compound, symmetry, case, theory, remark, net spin magnetic moment per cell [Bohr magnetons]
AlCo4Sc, F-43m, "gallium substituting for cobalt (Ga_Co), 1 out of 16", r²SCAN, doubtful, 22.57